Relaxed structures from a DFT study of these cases:
- tricarbonyl(trimethylenemethane)ruthenium adsorbed on a full inhibitor layer of (dimethylamino)trimethylsilane (bound by SiMe3(NMe2) + H* → SiC3H9* + C2H7N; 3.4 per nm²) on Si(100)-(2×1), with one OH and one H on each dimer, and every OH on the same side of the row
- the reaction Ru(tmm)(CO)3 → Ru(tmm)(CO)2* + CO (Ru(tmm)(CO)3 = tricarbonyl(trimethylenemethane)ruthenium) at a full inhibitor layer of (dimethylamino)trimethylsilane (bound by SiMe3(NMe2) + H* → SiC3H9* + C2H7N; 3.4 per nm²) on Si(100)-(2×1), with one OH and one H on each dimer, and every OH on the same side of the row
- the reaction Si-H* + Ru(tmm)(CO)3 → Si-Ru(CO)3(tmm·H)* (Ru(tmm)(CO)3 = tricarbonyl(trimethylenemethane)ruthenium) at a full inhibitor layer of (dimethylamino)trimethylsilane (bound by SiMe3(NMe2) + H* → SiC3H9* + C2H7N; 3.4 per nm²) on Si(100)-(2×1), with one OH and one H on each dimer, and every OH on the same side of the row
- tricarbonyl(trimethylenemethane)ruthenium adsorbed on a full inhibitor layer of (dimethylamino)trimethylsilane (bound by SiMe3(NMe2) + H* → SiC3H9* + C2H7N; 3.4 per nm²), less one molecule per cell, on Si(100)-(2×1), with one OH and one H on each dimer, and every OH on the same side of the row
- the reaction O-H* + Ru(tmm)(CO)3 → O-Ru(CO)3(tmm·H)* (Ru(tmm)(CO)3 = tricarbonyl(trimethylenemethane)ruthenium) at a full inhibitor layer of (dimethylamino)trimethylsilane (bound by SiMe3(NMe2) + H* → SiC3H9* + C2H7N; 3.4 per nm²), less one molecule per cell, on Si(100)-(2×1), with one OH and one H on each dimer, and every OH on the same side of the row
- the reaction Ru(tmm)(CO)3 → Ru(tmm)(CO)2* + CO (Ru(tmm)(CO)3 = tricarbonyl(trimethylenemethane)ruthenium) at a full inhibitor layer of (dimethylamino)trimethylsilane (bound by SiMe3(NMe2) + H* → SiC3H9* + C2H7N; 3.4 per nm²), less one molecule per cell, on Si(100)-(2×1), with one OH and one H on each dimer, and every OH on the same side of the row
- the reaction Si-H* + Ru(tmm)(CO)3 → Si-Ru(CO)3(tmm·H)* (Ru(tmm)(CO)3 = tricarbonyl(trimethylenemethane)ruthenium) at a full inhibitor layer of (dimethylamino)trimethylsilane (bound by SiMe3(NMe2) + H* → SiC3H9* + C2H7N; 3.4 per nm²), less one molecule per cell, on Si(100)-(2×1), with one OH and one H on each dimer, and every OH on the same side of the row

They can include metastable forms and reference structures, such as a clean host or a free molecule. Learned potentials proposed many of the starting structures, and made any amorphous part.

A slab (C19H62O7RuSi60), relaxed in r2SCAN+rVV10 with the first 32 atoms held:
149
Lattice="10.8715 0 0 0 10.8715 0 0 0 32.5" pbc="T T F"
H 0.806 0.806 6.005
H 6.239 0.804 6
H 1.912 1.912 6.005
H 7.35 1.914 6
H 3.524 3.524 6.005
H 8.957 3.522 6
H 4.63 4.63 6.005
H 10.068 4.632 6
H 0.804 6.239 6
H 6.242 6.242 6.005
H 7.348 7.348 6.005
H 1.914 7.35 6
H 3.522 8.957 6
H 8.959 8.959 6.005
H 4.632 10.068 6
H 10.066 10.066 6.005
Si 0 0 6.928
Si 5.436 0 6.928
Si 2.718 2.718 6.928
Si 8.154 2.718 6.928
Si 0 5.436 6.928
Si 5.436 5.436 6.928
Si 2.718 8.154 6.928
Si 8.154 8.154 6.928
Si 4.077 1.359 8.287
Si 9.513 1.359 8.287
Si 1.359 4.077 8.287
Si 6.795 4.077 8.287
Si 4.077 6.795 8.287
Si 9.513 6.795 8.287
Si 1.359 9.513 8.287
Si 6.795 9.513 8.287
Si 8.129 0.025 9.638
Si 5.457 2.698 9.645
Si 10.851 2.738 9.634
Si 2.694 5.461 9.638
Si 0.019 8.136 9.646
Si 5.416 8.173 9.635
Si 8.176 5.413 9.655
Si 2.741 10.846 9.654
Si 1.349 1.364 10.923
Si 4.073 4.085 10.917
Si 6.786 6.804 10.928
Si 9.505 9.521 10.922
Si 6.797 1.356 11.076
Si 9.528 4.064 11.078
Si 1.362 6.795 11.075
Si 4.09 9.495 11.081
Si 10.858 0.009 12.247
Si 2.714 2.727 12.233
Si 5.422 5.445 12.245
Si 8.146 8.167 12.246
Si 8.176 2.695 12.472
Si 0.024 5.42 12.471
Si 2.737 8.129 12.482
Si 5.459 10.848 12.472
Si 4.009 1.405 13.671
Si 6.748 4.144 13.676
Si 9.45 6.849 13.682
Si 1.305 9.579 13.685
Si 9.575 1.274 13.776
Si 1.454 4.015 13.755
Si 4.137 6.7 13.782
Si 6.88 9.448 13.776
Si 2.202 0.517 14.889
Si 4.993 3.157 14.86
Si 7.645 5.951 14.889
Si 10.415 8.61 14.883
Si 0.522 2.215 14.951
Si 3.282 4.855 15.023
Si 5.954 7.63 14.965
Si 8.711 10.313 15.022
H 8.147 3.368 16.136
H 2.67 8.722 16.143
H 4.84 0.011 16.156
H 5.444 2.701 16.204
H 10.322 5.537 16.218
H 10.841 8.181 16.245
H 2.51 0.207 16.31
H 7.953 5.656 16.313
O 0.252 2.549 16.536
O 2.96 5.126 16.618
O 5.667 7.905 16.561
O 8.399 10.622 16.61
C 8.406 3.047 17.147
H 8.225 1.974 17.195
C 10.56 5.247 17.244
H 2.755 7.352 17.237
C 2.938 8.424 17.159
C 5.118 10.611 17.177
H 6.186 10.804 17.278
H 0.741 5.473 17.405
Si 10.171 3.457 17.539
H 5.872 4.347 17.53
Si 4.708 8.839 17.535
H 3.893 2.236 17.604
H 0.429 9.79 17.729
H 0.125 0.646 17.844
H 7.724 3.548 17.836
H 2.262 8.94 17.843
H 4.58 0.406 17.853
H 9.961 5.876 17.907
H 9.423 7.784 17.906
H 7.677 8.026 17.934
H 2.194 2.479 17.966
Si 3.499 4.601 18.102
H 5.578 5.986 18.08
Si 8.916 10.181 18.128
C 3.203 2.771 18.255
C 5.317 4.943 18.255
C 10.734 10.55 18.27
C 8.622 8.36 18.369
H 5.674 4.663 19.249
H 7.971 1.331 19.289
H 3.384 2.431 19.28
C 10.558 3.016 19.315
C 5.073 8.46 19.328
H 0.2 10.532 19.309
C 7.94 0.249 19.416
H 2.646 6.59 19.353
H 8.607 8.117 19.435
H 6.892 10.82 19.44
H 0.757 3.023 19.524
H 1.525 5.24 19.512
C 2.581 5.507 19.452
H 10.169 2.037 19.595
H 4.824 7.434 19.601
H 6.119 8.63 19.588
H 10.091 3.757 19.967
H 4.465 9.123 19.952
O 7.986 5.308 20.216
O 0.78 8.167 20.304
H 8.365 0.019 20.399
H 3.045 5.236 20.407
C 8.658 5.862 20.958
C 0.056 7.623 21.003
Ru 9.778 6.728 22.242
H 10.716 4.032 22.387
H 1.287 5.168 22.396
C 8.614 8.212 22.562
C 0.257 4.99 22.677
O 7.92 9.095 22.78
H 8.732 4.549 23.763
C 10.597 5.655 23.825
H 1.253 7.197 23.798
C 9.189 5.496 24.019
C 0.22 6.981 24.039
H 8.703 6.064 24.802
H 10.648 7.583 24.821

A slab (C19H62O7RuSi60), relaxed in r2SCAN+rVV10 with the first 32 atoms held:
149
Lattice="10.8715 0 0 0 10.8715 0 0 0 32.5" pbc="T T F"
H 0.806 0.806 6.005
H 6.239 0.804 6
H 1.912 1.912 6.005
H 7.35 1.914 6
H 3.524 3.524 6.005
H 8.957 3.522 6
H 4.63 4.63 6.005
H 10.068 4.632 6
H 0.804 6.239 6
H 6.242 6.242 6.005
H 7.348 7.348 6.005
H 1.914 7.35 6
H 3.522 8.957 6
H 8.959 8.959 6.005
H 4.632 10.068 6
H 10.066 10.066 6.005
Si 0 0 6.928
Si 5.436 0 6.928
Si 2.718 2.718 6.928
Si 8.154 2.718 6.928
Si 0 5.436 6.928
Si 5.436 5.436 6.928
Si 2.718 8.154 6.928
Si 8.154 8.154 6.928
Si 4.077 1.359 8.287
Si 9.513 1.359 8.287
Si 1.359 4.077 8.287
Si 6.795 4.077 8.287
Si 4.077 6.795 8.287
Si 9.513 6.795 8.287
Si 1.359 9.513 8.287
Si 6.795 9.513 8.287
Si 8.129 0.025 9.638
Si 5.455 2.699 9.646
Si 10.852 2.737 9.634
Si 2.694 5.46 9.638
Si 0.02 8.134 9.646
Si 5.416 8.173 9.634
Si 8.178 5.411 9.654
Si 2.74 10.849 9.655
Si 1.349 1.367 10.928
Si 4.069 4.083 10.921
Si 6.787 6.802 10.923
Si 9.507 9.521 10.92
Si 6.797 1.357 11.076
Si 9.528 4.06 11.08
Si 1.361 6.792 11.076
Si 4.091 9.497 11.078
Si 10.858 0.009 12.248
Si 2.708 2.73 12.246
Si 5.426 5.443 12.242
Si 8.147 8.164 12.239
Si 8.175 2.692 12.476
Si 0.025 5.414 12.474
Si 2.738 8.13 12.473
Si 5.459 10.851 12.472
Si 4.009 1.406 13.678
Si 6.746 4.142 13.678
Si 9.446 6.842 13.675
Si 1.309 9.578 13.68
Si 9.574 1.269 13.782
Si 1.448 4.015 13.779
Si 4.142 6.706 13.77
Si 6.885 9.449 13.766
Si 2.202 0.514 14.893
Si 4.988 3.163 14.868
Si 7.64 5.95 14.889
Si 10.424 8.597 14.87
Si 0.517 2.202 14.968
Si 3.288 4.873 15.021
Si 5.954 7.64 14.957
Si 8.716 10.299 15.023
H 2.693 8.76 16.138
H 4.802 0.062 16.185
H 5.43 2.716 16.218
H 8.101 3.334 16.207
H 10.276 5.48 16.196
H 10.861 8.15 16.221
H 2.503 0.212 16.316
H 7.952 5.641 16.31
O 5.664 7.944 16.546
O 0.234 2.488 16.562
O 2.996 5.189 16.612
O 8.401 10.585 16.615
C 8.394 3.005 17.207
C 10.572 5.197 17.209
H 2.746 7.397 17.24
C 2.947 8.464 17.159
C 5.114 10.65 17.193
H 8.218 1.931 17.254
H 0.771 5.386 17.293
H 6.184 10.845 17.261
Si 4.715 8.871 17.537
Si 10.168 3.421 17.559
H 5.886 4.283 17.616
H 9.23 7.7 17.625
H 3.868 2.309 17.675
H 0.403 9.676 17.679
H 2.276 9 17.833
H 4.591 0.435 17.891
H 7.729 3.497 17.92
H 10.049 5.861 17.9
H 5.644 5.996 17.91
H 0.151 0.509 18.018
H 2.173 2.597 18.032
H 7.545 7.972 18.029
Si 3.521 4.698 18.112
Si 8.898 10.073 18.118
C 5.354 4.999 18.243
C 3.189 2.881 18.307
C 8.565 8.251 18.29
C 10.718 10.374 18.305
H 6.883 0.055 19.327
H 3.364 2.579 19.343
C 10.568 3.03 19.342
H 5.707 4.865 19.27
H 8.766 7.915 19.312
C 5.116 8.462 19.317
H 0.16 10.204 19.339
C 7.964 0.16 19.424
H 8.198 1.225 19.413
H 1.54 5.455 19.437
C 2.612 5.654 19.433
H 2.751 6.733 19.357
H 5.035 7.396 19.531
H 10.427 1.977 19.587
H 0.719 3.3 19.608
H 6.12 8.781 19.599
H 9.902 3.61 19.988
H 4.406 8.98 19.967
O 2.59 10.757 20.022
H 5.631 1.987 20.416
H 3.001 5.342 20.408
H 8.249 10.644 20.408
C 2.966 0.472 20.931
C 5.367 2.44 21.365
H 5.296 3.521 21.374
H 5.899 10.706 21.604
Ru 3.673 1.421 22.429
C 2.428 2.875 22.399
O 1.706 3.762 22.391
C 5.636 0.34 22.524
C 5.72 1.767 22.576
H 5.777 10.648 23.438
C 2.776 0.399 23.775
C 5.206 2.361 23.771
H 5.136 3.44 23.828
O 2.28 10.645 24.595
H 5.34 1.841 24.711

A slab (C19H62O7RuSi60), relaxed in r2SCAN+rVV10 with the first 32 atoms held:
149
Lattice="10.8715 0 0 0 10.8715 0 0 0 32.5" pbc="T T F"
H 0.806 0.806 6.005
H 6.239 0.804 6
H 1.912 1.912 6.005
H 7.35 1.914 6
H 3.524 3.524 6.005
H 8.957 3.522 6
H 4.63 4.63 6.005
H 10.068 4.632 6
H 0.804 6.239 6
H 6.242 6.242 6.005
H 7.348 7.348 6.005
H 1.914 7.35 6
H 3.522 8.957 6
H 8.959 8.959 6.005
H 4.632 10.068 6
H 10.066 10.066 6.005
Si 0 0 6.928
Si 5.436 0 6.928
Si 2.718 2.718 6.928
Si 8.154 2.718 6.928
Si 0 5.436 6.928
Si 5.436 5.436 6.928
Si 2.718 8.154 6.928
Si 8.154 8.154 6.928
Si 4.077 1.359 8.287
Si 9.513 1.359 8.287
Si 1.359 4.077 8.287
Si 6.795 4.077 8.287
Si 4.077 6.795 8.287
Si 9.513 6.795 8.287
Si 1.359 9.513 8.287
Si 6.795 9.513 8.287
Si 8.129 0.025 9.637
Si 5.455 2.698 9.645
Si 10.852 2.738 9.635
Si 2.693 5.46 9.637
Si 0.02 8.134 9.645
Si 5.416 8.174 9.634
Si 8.177 5.412 9.654
Si 2.741 10.849 9.655
Si 1.351 1.368 10.928
Si 4.069 4.083 10.919
Si 6.787 6.803 10.924
Si 9.506 9.52 10.917
Si 6.797 1.358 11.075
Si 9.528 4.062 11.08
Si 1.361 6.792 11.075
Si 4.091 9.499 11.079
Si 10.858 0.007 12.243
Si 2.711 2.731 12.245
Si 5.423 5.443 12.24
Si 8.146 8.167 12.239
Si 8.175 2.693 12.475
Si 0.025 5.415 12.475
Si 2.737 8.13 12.472
Si 5.46 10.853 12.473
Si 4.012 1.41 13.681
Si 6.743 4.143 13.676
Si 9.446 6.847 13.675
Si 1.308 9.577 13.677
Si 9.576 1.268 13.774
Si 1.45 4.015 13.778
Si 4.139 6.706 13.769
Si 6.886 9.452 13.768
Si 2.205 0.51 14.888
Si 4.987 3.169 14.874
Si 7.638 5.952 14.882
Si 10.422 8.602 14.872
Si 0.522 2.195 14.96
Si 3.288 4.874 15.023
Si 5.954 7.639 14.952
Si 8.718 10.304 15.022
H 8.165 3.242 16.036
H 10.316 5.44 16.047
H 2.709 8.721 16.122
H 4.814 0.04 16.16
H 5.418 2.736 16.233
H 10.856 8.165 16.228
H 2.503 0.206 16.312
H 7.943 5.649 16.305
O 5.667 7.928 16.545
O 0.236 2.477 16.555
O 2.999 5.185 16.616
O 8.409 10.598 16.615
C 8.384 3.03 17.086
C 10.568 5.206 17.084
H 0.761 5.399 17.206
C 2.949 8.465 17.158
C 5.117 10.642 17.175
H 6.185 10.842 17.249
H 8.165 1.976 17.25
H 2.728 7.406 17.282
Si 10.145 3.446 17.491
Si 4.721 8.863 17.531
H 3.753 2.298 17.665
H 7.698 3.63 17.686
H 10.014 5.899 17.719
H 9.285 7.736 17.709
H 0.408 9.704 17.731
H 5.654 5.857 17.841
H 2.284 9.041 17.802
H 4.585 0.434 17.86
H 5.831 4.105 17.881
H 0.152 0.545 18.023
H 7.574 7.989 18.013
H 2.077 2.604 18.087
Si 3.467 4.688 18.132
Si 8.897 10.11 18.127
C 3.104 2.876 18.326
C 5.303 4.946 18.329
C 8.574 8.288 18.325
C 10.715 10.418 18.331
H 6.867 0.078 19.319
C 10.478 3.122 19.3
H 1.46 5.614 19.314
C 5.13 8.453 19.309
C 7.946 0.211 19.41
H 8.154 1.281 19.372
H 3.315 2.566 19.353
H 5.59 4.994 19.383
C 2.544 5.678 19.418
H 2.817 6.734 19.412
H 8.722 7.974 19.362
H 0.141 10.273 19.373
H 5.108 7.38 19.497
H 10.372 2.071 19.569
H 0.6 3.448 19.608
H 6.115 8.819 19.6
H 9.753 3.688 19.894
H 4.391 8.917 19.965
O 2.59 10.697 20.1
H 5.598 1.952 20.379
H 2.799 5.28 20.405
H 8.241 10.728 20.403
C 2.98 0.425 20.995
C 5.354 2.424 21.323
H 5.269 3.504 21.306
H 5.927 10.704 21.616
C 2.439 2.847 22.425
O 1.702 3.723 22.411
C 5.683 0.36 22.53
Ru 3.705 1.412 22.46
C 5.751 1.788 22.541
H 5.858 10.694 23.454
C 5.259 2.408 23.733
H 5.176 3.487 23.762
C 2.861 0.41 23.855
H 5.427 1.918 24.683
O 2.391 10.678 24.705

A slab (C12H56O4Si60), relaxed in r2SCAN+rVV10 with the first 32 atoms held:
132
Lattice="10.8715 0 0 0 10.8715 0 0 0 27.5" pbc="T T F"
H 0.806 0.806 6.005
H 6.239 0.804 6
H 1.912 1.912 6.005
H 7.35 1.914 6
H 3.524 3.524 6.005
H 8.957 3.522 6
H 4.63 4.63 6.005
H 10.068 4.632 6
H 0.804 6.239 6
H 6.242 6.242 6.005
H 7.348 7.348 6.005
H 1.914 7.35 6
H 3.522 8.957 6
H 8.959 8.959 6.005
H 4.632 10.068 6
H 10.066 10.066 6.005
Si 0 0 6.928
Si 5.436 0 6.928
Si 2.718 2.718 6.928
Si 8.154 2.718 6.928
Si 0 5.436 6.928
Si 5.436 5.436 6.928
Si 2.718 8.154 6.928
Si 8.154 8.154 6.928
Si 4.077 1.359 8.287
Si 9.513 1.359 8.287
Si 1.359 4.077 8.287
Si 6.795 4.077 8.287
Si 4.077 6.795 8.287
Si 9.513 6.795 8.287
Si 1.359 9.513 8.287
Si 6.795 9.513 8.287
Si 8.129 0.025 9.638
Si 5.455 2.698 9.646
Si 10.852 2.737 9.636
Si 2.693 5.46 9.638
Si 0.02 8.134 9.646
Si 5.416 8.173 9.636
Si 8.177 5.413 9.656
Si 2.741 10.848 9.656
Si 1.351 1.367 10.929
Si 4.07 4.084 10.92
Si 6.787 6.803 10.929
Si 9.506 9.52 10.92
Si 6.797 1.356 11.075
Si 9.528 4.062 11.081
Si 1.362 6.792 11.075
Si 4.093 9.497 11.081
Si 10.858 0.007 12.245
Si 2.712 2.732 12.245
Si 5.423 5.443 12.245
Si 8.148 8.168 12.246
Si 8.174 2.692 12.475
Si 0.026 5.416 12.475
Si 2.739 8.128 12.475
Si 5.462 10.851 12.475
Si 4.013 1.411 13.679
Si 6.744 4.14 13.679
Si 9.45 6.846 13.68
Si 1.308 9.576 13.679
Si 9.574 1.268 13.778
Si 1.451 4.017 13.779
Si 4.138 6.704 13.778
Si 6.887 9.452 13.779
Si 2.204 0.514 14.884
Si 4.987 3.168 14.877
Si 7.64 5.949 14.885
Si 10.423 8.604 14.877
Si 0.522 2.197 14.96
Si 3.288 4.867 15.03
Si 5.958 7.633 14.96
Si 8.724 10.303 15.03
H 8.153 3.249 16.012
H 10.333 5.434 16.011
H 2.722 8.68 15.999
H 4.9 10.866 15.997
H 5.414 2.741 16.239
H 10.849 8.178 16.24
H 2.501 0.216 16.31
H 7.938 5.65 16.311
O 0.239 2.479 16.557
O 2.998 5.156 16.626
O 5.675 7.914 16.556
O 8.435 10.592 16.626
C 2.94 8.461 17.047
C 5.127 10.647 17.043
C 8.377 3.023 17.058
C 10.563 5.211 17.056
H 8.181 1.961 17.202
H 0.754 5.406 17.195
H 2.742 7.4 17.197
H 6.19 10.842 17.184
Si 10.133 3.455 17.471
Si 4.695 8.894 17.464
H 4.561 0.482 17.652
H 3.829 2.307 17.732
H 7.676 3.592 17.67
H 5.85 4.316 17.741
H 9.997 5.913 17.669
H 9.252 7.74 17.725
H 2.237 9.035 17.651
H 0.411 9.73 17.767
H 0.142 0.571 18.056
H 2.13 2.581 18.08
H 5.577 6.021 18.065
H 7.555 8.017 18.082
Si 3.465 4.691 18.154
Si 8.896 10.124 18.155
C 3.142 2.87 18.365
C 5.287 5.013 18.363
C 8.569 8.303 18.363
C 10.718 10.442 18.371
H 6.841 0.094 19.309
H 8.117 1.305 19.349
C 10.447 3.144 19.285
H 1.412 5.517 19.321
H 2.674 6.744 19.34
C 5.001 8.591 19.281
C 7.918 0.235 19.406
H 3.314 2.559 19.4
H 5.595 4.857 19.402
C 2.488 5.672 19.407
H 8.744 7.99 19.397
H 0.148 10.305 19.415
H 10.252 2.112 19.574
H 0.595 3.388 19.582
H 4.806 7.559 19.574
H 6.02 8.837 19.582
H 9.772 3.783 19.865
H 4.324 9.231 19.855
H 2.788 5.35 20.409
H 8.204 10.773 20.409

A slab (C16H54O7RuSi59), relaxed in r2SCAN+rVV10 with the first 32 atoms held:
137
Lattice="10.8715 0 0 0 10.8715 0 0 0 32.5" pbc="T T F"
H 0.806 0.806 6.005
H 6.239 0.804 6
H 1.912 1.912 6.005
H 7.35 1.914 6
H 3.524 3.524 6.005
H 8.957 3.522 6
H 4.63 4.63 6.005
H 10.068 4.632 6
H 0.804 6.239 6
H 6.242 6.242 6.005
H 7.348 7.348 6.005
H 1.914 7.35 6
H 3.522 8.957 6
H 8.959 8.959 6.005
H 4.632 10.068 6
H 10.066 10.066 6.005
Si 0 0 6.928
Si 5.436 0 6.928
Si 2.718 2.718 6.928
Si 8.154 2.718 6.928
Si 0 5.436 6.928
Si 5.436 5.436 6.928
Si 2.718 8.154 6.928
Si 8.154 8.154 6.928
Si 4.077 1.359 8.287
Si 9.513 1.359 8.287
Si 1.359 4.077 8.287
Si 6.795 4.077 8.287
Si 4.077 6.795 8.287
Si 9.513 6.795 8.287
Si 1.359 9.513 8.287
Si 6.795 9.513 8.287
Si 8.129 0.025 9.642
Si 5.459 2.693 9.647
Si 10.85 2.737 9.638
Si 8.179 5.411 9.648
Si 2.696 5.458 9.637
Si 0.014 8.138 9.647
Si 5.416 8.176 9.637
Si 2.741 10.851 9.65
Si 1.351 1.362 10.926
Si 4.073 4.077 10.916
Si 6.798 6.804 10.918
Si 9.502 9.521 10.93
Si 6.799 1.355 11.088
Si 9.513 4.057 11.08
Si 1.357 6.792 11.067
Si 4.097 9.516 11.077
Si 2.716 2.719 12.241
Si 5.448 5.43 12.223
Si 10.859 0.011 12.252
Si 8.14 8.167 12.254
Si 2.736 8.145 12.446
Si 8.167 2.692 12.497
Si 0.011 5.414 12.458
Si 5.461 10.859 12.498
Si 4.014 1.425 13.71
Si 1.43 4.004 13.74
Si 6.729 4.139 13.709
Si 4.159 6.723 13.7
Si 9.445 6.839 13.679
Si 1.315 9.576 13.678
Si 9.582 1.27 13.793
Si 6.879 9.443 13.8
Si 2.208 0.504 14.901
Si 4.947 3.206 14.927
Si 3.258 4.922 14.924
Si 7.648 5.945 14.904
Si 10.429 8.595 14.867
Si 0.529 2.203 14.982
Si 5.939 7.614 14.973
Si 8.725 10.301 15.036
H 8.229 3.27 16.082
H 4.85 10.769 16.104
H 0.002 8.149 16.218
H 2.515 0.176 16.318
H 5.325 2.834 16.319
H 10.534 5.525 16.288
H 7.98 5.642 16.321
H 2.593 8.392 16.354
O 2.956 5.322 16.513
O 0.27 2.513 16.573
H 2.592 6.204 16.649
O 5.577 7.844 16.56
O 8.431 10.595 16.629
C 8.413 3.034 17.134
C 5.129 10.578 17.144
H 6.196 10.783 17.226
H 8.189 1.975 17.262
C 10.62 5.205 17.33
C 2.909 8.463 17.4
Si 10.179 3.419 17.575
H 9.284 7.719 17.643
Si 4.728 8.819 17.592
H 7.694 3.611 17.72
H 0.778 5.362 17.652
H 0.403 9.693 17.685
H 4.591 0.434 17.756
H 2.331 9.271 17.849
H 9.975 5.845 17.933
H 2.63 7.555 17.941
H 0.159 0.529 18.034
H 2.981 3.419 18
H 7.581 7.973 17.989
H 4.77 5.106 18.08
Si 8.911 10.085 18.14
C 8.59 8.258 18.288
C 10.736 10.392 18.325
C 3.469 2.898 18.815
C 5.218 4.558 18.901
H 3.084 1.913 19.059
C 4.839 3.194 19.103
H 6.205 4.877 19.218
C 10.577 2.997 19.346
H 8.757 7.912 19.313
C 7.952 0.161 19.428
H 8.124 1.236 19.37
C 5.16 8.39 19.352
H 0.191 10.216 19.354
H 6.876 10.868 19.361
H 0.773 3.136 19.533
H 5.019 7.319 19.522
H 10.313 1.981 19.637
H 6.177 8.647 19.646
H 10.04 3.683 20.008
O 1.748 6.346 19.991
H 4.475 8.916 20.026
C 2.527 5.539 20.231
C 5.355 2.589 20.291
H 8.275 10.701 20.42
H 5.017 1.596 20.563
H 6.349 2.859 20.627
Ru 3.816 4.188 20.618
C 2.716 3.195 21.827
C 4.79 5.192 21.924
O 2.06 2.562 22.518
O 5.413 5.796 22.67

A slab (C16H54O7RuSi59), relaxed in r2SCAN+rVV10 with the first 32 atoms held:
137
Lattice="10.8715 0 0 0 10.8715 0 0 0 32.5" pbc="T T F"
H 0.806 0.806 6.005
H 6.239 0.804 6
H 1.912 1.912 6.005
H 7.35 1.914 6
H 3.524 3.524 6.005
H 8.957 3.522 6
H 4.63 4.63 6.005
H 10.068 4.632 6
H 0.804 6.239 6
H 6.242 6.242 6.005
H 7.348 7.348 6.005
H 1.914 7.35 6
H 3.522 8.957 6
H 8.959 8.959 6.005
H 4.632 10.068 6
H 10.066 10.066 6.005
Si 0 0 6.928
Si 5.436 0 6.928
Si 2.718 2.718 6.928
Si 8.154 2.718 6.928
Si 0 5.436 6.928
Si 5.436 5.436 6.928
Si 2.718 8.154 6.928
Si 8.154 8.154 6.928
Si 4.077 1.359 8.287
Si 9.513 1.359 8.287
Si 1.359 4.077 8.287
Si 6.795 4.077 8.287
Si 4.077 6.795 8.287
Si 9.513 6.795 8.287
Si 1.359 9.513 8.287
Si 6.795 9.513 8.287
Si 8.128 0.026 9.639
Si 5.458 2.696 9.647
Si 10.852 2.737 9.636
Si 2.695 5.459 9.637
Si 0.018 8.136 9.646
Si 5.416 8.175 9.636
Si 8.176 5.412 9.651
Si 2.742 10.848 9.652
Si 1.353 1.363 10.924
Si 4.071 4.08 10.92
Si 6.789 6.803 10.923
Si 9.505 9.524 10.922
Si 6.797 1.355 11.083
Si 9.519 4.059 11.077
Si 1.362 6.793 11.071
Si 4.094 9.506 11.08
Si 10.86 0.012 12.249
Si 2.717 2.719 12.242
Si 5.428 5.441 12.239
Si 8.144 8.169 12.241
Si 8.172 2.692 12.486
Si 0.017 5.414 12.459
Si 2.738 8.137 12.465
Si 5.461 10.854 12.489
Si 4.015 1.415 13.704
Si 1.435 4.004 13.746
Si 6.74 4.145 13.69
Si 9.449 6.845 13.666
Si 1.311 9.579 13.679
Si 9.58 1.269 13.789
Si 4.145 6.718 13.753
Si 6.883 9.442 13.783
Si 2.206 0.507 14.903
Si 4.967 3.196 14.896
Si 7.653 5.95 14.886
Si 10.427 8.596 14.866
Si 0.526 2.205 14.976
Si 3.261 4.892 14.964
Si 5.953 7.623 14.973
Si 8.722 10.298 15.028
H 8.193 3.199 15.94
H 4.934 10.779 16.031
H 10.43 5.542 16.156
H 10.868 8.155 16.218
H 2.607 8.588 16.244
H 2.51 0.181 16.322
H 5.35 2.834 16.296
H 7.999 5.641 16.294
O 0.258 2.533 16.572
O 2.952 5.276 16.553
O 5.645 7.898 16.559
O 8.428 10.593 16.623
C 8.364 3.018 17.005
C 5.116 10.608 17.096
H 8.167 1.961 17.181
H 3.02 4.557 17.193
C 10.552 5.238 17.198
C 2.929 8.424 17.275
H 6.164 10.844 17.28
Si 10.103 3.465 17.484
H 0.722 5.421 17.468
H 2.748 7.374 17.509
Si 4.713 8.848 17.54
H 4.492 0.438 17.648
H 7.629 3.612 17.552
H 0.45 9.774 17.628
H 3.665 2.422 17.672
H 9.353 7.735 17.687
H 9.924 5.886 17.81
H 2.3 9.038 17.922
H 0.158 0.592 18.001
H 7.64 7.98 17.987
O 5.964 5.413 18.125
Si 8.945 10.1 18.126
C 8.64 8.277 18.307
C 10.766 10.445 18.285
H 2.013 2.592 18.449
C 3.087 2.563 18.579
C 5.166 4.959 18.804
H 5.654 2.029 19.042
H 8.104 1.251 19.337
C 10.359 3.121 19.304
H 8.786 7.95 19.34
C 5.105 8.508 19.334
H 0.242 10.266 19.307
C 7.995 0.17 19.428
H 6.93 10.806 19.415
H 10.412 2.061 19.556
H 4.709 7.539 19.647
H 6.169 8.53 19.569
H 0.388 3.613 19.675
C 3.623 2.047 19.803
C 5.043 2.144 19.929
H 9.516 3.549 19.855
H 4.612 9.27 19.948
Ru 3.947 4.093 19.998
C 2.543 5.399 19.971
O 1.71 6.184 19.971
H 8.38 10.754 20.412
H 5.509 1.868 20.867
H 1.802 2.421 20.922
C 2.881 2.37 20.98
C 4.768 4.749 21.591
H 3.297 2.106 21.944
O 5.264 5.109 22.557
